DFT results

crystal; symmetry; case; theory; remark; result
Sn2SSe3; Cm, monoclinic; -; DFT-LDA; -; reciprocal of the direction-averaged inverse hole effective mass 0.462 m₀
Ga2In2S3Se; -; 2D slab; DFT-LDA; doubtful; reciprocal of the direction-averaged inverse hole effective mass 3.082 m₀
barium aluminum gallium oxide (Ba2AlGa3O8); P3, trigonal; -; r²SCAN; doubtful; reciprocal of the direction-averaged inverse hole effective mass 2.464 m₀
magnesium lead tin selenide (MgPb2Sn2Se5); Imm2, orthorhombic; -; r²SCAN; doubtful: the gap is so narrow that the bands may be inverted; reciprocal of the direction-averaged inverse hole effective mass 0.207 m₀
barium strontium tantalum nitride (Ba5SrTa2N6); Amm2, orthorhombic; -; SG4; doubtful; reciprocal of the direction-averaged inverse hole effective mass 1.492 m₀
Sn5S8Se2; C2/m, monoclinic; 2D slab, 1 layer; DFT-LDA; -; reciprocal of the direction-averaged inverse hole effective mass 0.391 m₀
K2SCl6; Fm-3m, cubic; -; MS0; -; reciprocal of the direction-averaged inverse hole effective mass 2.093 m₀
Cs2HOCl; P21/m, monoclinic; -; GGA-PBEsol; doubtful; reciprocal of the direction-averaged inverse hole effective mass 3.326 m₀
HgPF6Br; P1, triclinic; 2D slab, 2 layers; HSE12+SOC; doubtful; reciprocal of the direction-averaged inverse hole effective mass 1.002 m₀
Al2Ga3P5; Imm2; -; GGA-PBEsol; -; reciprocal of the direction-averaged inverse hole effective mass 0.260 m₀
CoTeI; C2/m; -; TM; -; reciprocal of the direction-averaged inverse hole effective mass 1.186 m₀
Cd5SeTe4; Imm2, orthorhombic; -; PBEsol+D3; -; reciprocal of the direction-averaged inverse hole effective mass 0.140 m₀
aluminum gallium sulfide (AlGa3S6); Cm, monoclinic; -; r²SCAN; -; "reciprocal of the direction-averaged inverse hole effective mass 0.718 m₀; GH 21.81 GPa; polycrystalline Young's modulus (Hill) 53.91 GPa; mixing energy relative to Ga2S3 and Al2S3 in the I41md structure 1.688 meV atom⁻¹; ν (Hill average) 0.236; aggregate compressional wave velocity VP 4.639 km/s"
Zn5SSe4; I-4; -; GGA-PBEsol; -; "reciprocal of the direction-averaged inverse hole effective mass 0.246 m₀; GH 29.75 GPa; polycrystalline Young's modulus (Hill) 77.85 GPa; elastic tensor component C11 100.3 GPa; elastic tensor component C12 47.15 GPa; elastic tensor component C13 55.48 GPa"
U3WN8; Pm-3m; -; WC; -; reciprocal of the direction-averaged inverse hole effective mass 1.468 m₀
Tl2LiAgIBrCl2; Pmm2; -; GGA-PBEsol; -; "reciprocal of the direction-averaged inverse hole effective mass 0.427 m₀; maximum phonon frequency at Γ (simulation cell) 261.1 cm⁻¹"
SnAgFrCl2F4; C2, monoclinic; -; r²SCAN; doubtful; reciprocal of the direction-averaged inverse hole effective mass 6.381 m₀
In2Te5(II); -; 2D slab, 1 layer; r²SCAN+D3(BJ); doubtful: the cells may differ in a second way, such as a distortion that only some of them made, so their differences needn't come from the stated change; reciprocal of the direction-averaged inverse hole effective mass 0.835 m₀
AgScSrSSe2; Cmcm, orthorhombic; -; MS1; -; reciprocal of the direction-averaged inverse hole effective mass 0.476 m₀
In4PAs3; Pmn21, orthorhombic; -; r²SCAN; doubtful: the gap is so narrow that the bands may be inverted; reciprocal of the direction-averaged inverse hole effective mass 0.060 m₀
indium gallium aluminum antimonide (InGaAl3Sb5); Imm2, orthorhombic; -; mBEEF; -; reciprocal of the direction-averaged inverse hole effective mass 0.148 m₀
CaSb2F12; C2, monoclinic; 2D slab, 2 layers; rVV10; doubtful; reciprocal of the direction-averaged inverse hole effective mass 5.156 m₀
PdN2O6; P21/c, monoclinic; 2D slab, 2 layers; r²SCAN+rVV10; doubtful; reciprocal of the direction-averaged inverse hole effective mass 3.098 m₀
hafnium zirconium tin sulfide (Hf2ZrSnS8); C2/m, monoclinic; 2D slab, 1 layer; r²SCAN+D3(BJ)-ATM+SOC; -; reciprocal of the direction-averaged inverse hole effective mass 0.369 m₀